Simulation summary

Within HSE06 (relaxed in HSE06), O_i in amorphous InGaZnO4 generated with a cooling rate of 3 K/ps (at a site where it rests at charge 0 as a peroxide ion, with O bonded to Ga at 1.98 Å, In at 2.39 Å, In at 2.48 Å, and O bonded to Zn at 2.09 Å, Zn at 2.12 Å, Ga at 2.13 Å) (remark: a learned potential made the glass; not checked against measurements, and a related check on crystals missed; the RPA puts such levels lower in energy; one site in one model; includes a lasting rearrangement of the glass) is found to have a (0/−2) defect level below the bottom of the conduction band of 0.79 eV.